Computed values

pair of neutral Na and La atoms in vacuum, most stable electronic state found, E = 0 for the dissociated atoms
functional: scalar-relativistic MP2
remark: not checked against measurements
E_int at R = 1.1 Å: 73.81 eV
E_int at R = 1.2 Å: 53.01 eV
E_int at R = 1.3 Å: 38.65 eV
E_int at R = 1.4 Å: 28.28 eV
E_int at R = 1.5 Å: 20.58 eV
E_int at R = 1.6 Å: 14.66 eV

pair of neutral Al and Ca atoms in vacuum, most stable electronic state found, E = 0 for the dissociated atoms
functional: scalar-relativistic CCSD(T)
remark: not checked against measurements; less sure, as one determinant describes the pair poorly
E_int at R = 0.35 Å: 1655.7 eV

pair of neutral Y and Ba atoms in vacuum, most stable electronic state found, E = 0 for the dissociated atoms
functional: scalar-relativistic Hartree-Fock
remark: not checked against measurements
E_int at R = 1.4 Å: 69.39 eV
E_int at R = 1.5 Å: 49.60 eV
E_int at R = 1.6 Å: 35.78 eV
E_int at R = 1.8 Å: 18.56 eV
E_int at R = 2 Å: 9.765 eV
E_int at R = 2.2 Å: 5.136 eV

pair of neutral V and La atoms in vacuum, most stable electronic state found, E = 0 for the dissociated atoms
functional: scalar-relativistic MP2
remark: not checked against measurements; far from CCSD(T), as second order isn't enough
E_int at R = 1.4 Å: 21.71 eV
E_int at R = 1.5 Å: 11.50 eV
E_int at R = 1.6 Å: 4.803 eV

an isolated pair of neutral P and La atoms, lowest electronic state found, relative to the separate atoms
functional: scalar-relativistic Hartree-Fock
remark: not checked against measurements
E_int at R = 0.6 Å: 880.3 eV
E_int at R = 0.7 Å: 532.0 eV
E_int at R = 0.8 Å: 342.2 eV
E_int at R = 0.9 Å: 234.2 eV
E_int at R = 1 Å: 163.1 eV
E_int at R = 1.1 Å: 112.9 eV

pair of neutral Kr and Cs atoms in vacuum, most stable electronic state found, E = 0 for the dissociated atoms
functional: scalar-relativistic Hartree-Fock
remark: not checked against measurements
E_int at R = 2.2 Å: 7.334 eV
E_int at R = 2.4 Å: 4.116 eV
E_int at R = 2.6 Å: 2.299 eV
E_int at R = 2.8 Å: 1.288 eV
E_int at R = 3 Å: 0.732 eV
E_int at R = 3.25 Å: 0.380 eV

pair of neutral Cu and Sr atoms in vacuum, most stable electronic state found, E = 0 for the dissociated atoms
functional: scalar-relativistic LDA
remark: not checked against measurements
E_int at R = 2 Å: -0.199 eV
E_int at R = 2.2 Å: -1.265 eV
E_int at R = 2.4 Å: -1.764 eV

pair of neutral Sn and Ir atoms in vacuum, most stable electronic state found, E = 0 for the dissociated atoms
functional: scalar-relativistic LDA
remark: not checked against measurements; lacks spin-orbit coupling, which matters here
E_int at R = 1.8 Å: 2.730 eV
E_int at R = 2 Å: -3.171 eV
E_int at R = 2.2 Å: -5.238 eV